With PBEsol on HSE06 geometries, we obtain for Mg incorporated on the Si sublattice (MgSi) in 3C-silicon carbide (3C polytype, q = -1, S = 1/2, near-C3v symmetry) a net spin on all the C atoms of 0.89 electrons, a net spin on all the Mg atoms of 0.05 electrons and a net spin on all the Si atoms of 0.07 electrons.